Simulation summary

compound, theory, remark, energy of dissociation at 0 K [eV]
unimolecular decomposition AsF2Cl⁻ → F + AsFCl⁻ in vacuum, ωB97M-V//ωB97X-D3(BJ), not checked against measurements, 4.50